| formula | theory | remark | reaction energy (each species adsorbed separately) [eV] |
|---|---|---|---|
| dissociation of adsorbed COH into adsorbed CO and H on Mo(321) | r²SCAN+rVV10//rev-vdW-DF2 | not checked against measurements | -1.27 |